wurtzite ZnO in P63mc, P on O's site, charge -1; r²SCAN (remark: such values missed their lab check, which had only other elements); initial-state Zn 2p core-level binding-energy shift relative to the perfect crystal, averaged over 4 atoms 2.2 Å from the defect center: -0.04 eV; Zn 2p XPS binding energy shift from the pristine host (initial-state approximation, one atom 3.1 Å away from the defect center): -0.35 eV